DFT results

According to r2SCAN, a Hᵢ⁰ center in Ti₃TaC₂N₂ [#166] (cell size N_atoms = 32) has a largest shift of a host atom of 0.110 Å.